Calculated properties

| Compound | Space group | Case | Method | Result |
|---|---|---|---|---|
| ZrSi2N4 | P-3m1 | C on N's site | the study of a defect (r2SCAN+rVV10, against HSE06's band edges) | E_f(defect) at E_F = (E_V + E_C)/2 for the most favorable chemical potentials 1.86 eV |
| monoclinic Na2Cu2MgZnTe4 | P21/m | H interstitial | the study of a defect (r2SCAN, against HSE06's band edges) | E_f(defect) at E_F = (E_V + E_C)/2 for the most favorable chemical potentials 1.12 eV |
| Mg3BeTe4 | I-42m | Li on Mg's site | the study of a defect (r2SCAN, against HSE06's band edges, with one trapped carrier's self-interaction removed) | E_f(defect) at E_F = (E_V + E_C)/2 for the most favorable chemical potentials -0.15 eV |
| orthorhombic CsDyMgSe3 | Cmcm | As at the Se position | the study of a defect (r2SCAN, against HSE06's band edges) | E_f(defect) at E_F = (E_V + E_C)/2 for the most favorable chemical potentials 0.79 eV |
| triclinic Ag3Al5S9 | P1 | P at the S position | the study of a defect (r2SCAN+rVV10, against HSE06's band edges) | E_f(defect) at E_F = (E_V + E_C)/2 for the most favorable chemical potentials 0.91 eV |
| monoclinic Tl2ThBr6 | P21/c | Se at the Br position | the study of a defect (r2SCAN+rVV10, against HSE06's band edges) | E_f(defect) at E_F = (E_V + E_C)/2 for the most favorable chemical potentials 0.57 eV |
| rhombohedral CaTi(BO3)2 | R-3 | Cu interstitial | the study of a defect (r2SCAN, against HSE06's band edges) | E_f(defect) at E_F = (E_V + E_C)/2 for the most favorable chemical potentials 2.05 eV; E_f(Cu_i) at E_F = E_VBM + E_g/2 with μ_Cu at its elemental value 2.05 eV |
| LaAg3Sb2S6 | R3 | Pd on Ag's site | the study of a defect (r2SCAN+rVV10, against HSE06's band edges) | E_f(defect) at E_F = (E_V + E_C)/2 for the most favorable chemical potentials 0.58 eV |
| trigonal Ga2SbAsSe2 | P3m1 | H interstitial | the study of a defect (r2SCAN+rVV10, against HSE06's band edges) | E_f(defect) at E_F = (E_V + E_C)/2 for the most favorable chemical potentials 1.24 eV |
| monoclinic BaPbSe2 | P21/c | K at the Ba position | the study of a defect (r2SCAN, against HSE06's band edges, with one trapped carrier's self-interaction removed) | E_f(defect) at E_F = (E_V + E_C)/2 for the most favorable chemical potentials -0.18 eV |
| NiAs-type magnesium selenide | P63/mmc | Li at the Mg position | the study of a defect (r2SCAN+rVV10, against HSE06's band edges, with one trapped carrier's self-interaction removed) | E_f(defect) at E_F = (E_V + E_C)/2 for the most favorable chemical potentials -0.58 eV |
| GaAl3Te6 | P1 | Be on Al's site | the study of a defect (r2SCAN, against HSE06's band edges, with one trapped carrier's self-interaction removed) | E_f(defect) at E_F = (E_V + E_C)/2 for the most favorable chemical potentials 0.02 eV |